{"formula": "Al₆P₅Sb", "sg": "C2, #5", "case": "(100) surface plane, d_slab = 17.7 Å", "xc": "PBEsol", "surface energy [J/m2]": 1.0}
{"formula": "BeHgS2", "sg": "Pmn21", "case": "(100) surface, 7.4 Å film", "xc": "LDA", "remark": "doubtful: it includes the strain energy of another functional's geometry", "surface energy [J/m2]": 0.5}
{"formula": "LiAlSe₂", "sg": "I4̄2d, #122", "case": "(110) surface plane, d_slab = 8.3 Å", "xc": "HSE06", "surface energy [J/m2]": 0.5}
{"formula": "La₄YSn₃", "sg": "I4/mcm, #140", "case": "(100) surface plane, d_slab = 12.4 Å", "xc": "r2SCAN+SOC", "surface energy [J/m2]": 1.0}